Computed values

Calculations on NbAl3 (I4/mmm) (D0₂₂ lattice compressed along [100] under uniaxial stress, transverse and shear stresses relaxed) with DFT-r2SCAN (remark: not checked against measurements; approximate; only a few wavevectors were tested) yield an ideal strength (true stress, limited by phonon instability) of 23.2 GPa and a compressive strain (L0 − L)/L0 at the first loss of stability of 11.2 %.